| compound | space group | system | method | result |
|---|---|---|---|---|
| lone Sb adatom at a square-microfaceted A step on Re(0001) | - | - | RPBE | energy change on moving from the terrace to the foot of the step -0.993 eV |
| cubic yttrium(III) oxide | Ia-3, cubic | Cl_O, charge 0, spin 1/2, about C1 symmetry, nucleus: Y with 6 O at 2.27 to 2.34 Å, 3.62 Å from the atom with the most spin | PBEsol on HSE06 geometries | net spin within the atom's Voronoi cell 0.110 electrons |